Calculated properties

4H-ZnS in P63mc, started as P63mc | PET-OMAD-S (machine-learned potential) | energy relative to the zinc blende structure: 1.04 meV/atom